Computed values

Calculations on a (111)-oriented PdAl2 surface (space group Fm-3m) with RPBE (remark: on (111), nearest to Al and Pd) yield a dissociative chemisorption energy of CH4 with fragments on neighbouring sites at the RPBE level of 0.49 eV.
Calculations on a (0001)-oriented Ta5Ni8 surface (space group R-3m) with RPBE (remark: on the second side of (0001), next to Ni and Ta) yield a dissociative chemisorption energy of CH4 with fragments on neighbouring sites at the RPBE level of -0.37 eV.